{"compound": "clean (111) surface of copper", "system": "one impact of a neutral 5 eV Cl atom, impacting along the normal, in-plane distances 0.71 Å and 1.90 Å from two uppermost Cu atoms, at 0 K", "method": "r2SCAN molecular dynamics", "remark": "not checked against measurements; one trajectory, not a mean", "relaxed depth of the retained Cl below the topmost host atom (negative if above) [Å]": -1.9, "number of slab bonds broken and not re-formed between the remaining atoms after relaxation": 0.00}